{"formula": "Si vacancy with added H near the interface of SiO2 on 4H-SiC(11-20)", "case": "interface 1, 2.3 Å inside the 4H-SiC", "xc": "HSE06 hybrid DFT", "remark": "one site in one model; this method missed its lab check", "transition level above valence band of 4H-SiC (-1/-2) [eV]": 2.45, "transition level above valence band of 4H-SiC (-2/-3) [eV]": 3.04}